First-principles data

| crystal | case | method | remark | activation barrier relative to the adsorbed reactant [eV] |
|---|---|---|---|---|
| SiH4* scission to SiH3* + H* on Si-terminated PtSi (011) (axis convention b < a < c) precovered by 15.8 Si nm⁻² | supercell area of 1.58 nm² | RPBE//rev-vdW-DF2 | the search may have missed a lower arrangement of the layer; the reactant is unbound in this method, so this means little | 0.62 |